First-principles data

## Ac3Mg2TaO9 (P-3m1)
r2SCAN meta-GGA results
E_form: -3.43 eV/atom